Computed values

When Sc at an interstitial site (Sc_i) in elemental silicon-I (spin-3/2 center with charge 0 and near-Td symmetry) is calculated with HSE06 hybrid DFT (remark: the ground state is unsure; sensitive to the k-mesh), the net spin on all the Sc atoms is 0.67 electrons and the net spin on all the Si atoms is 2.33 electrons.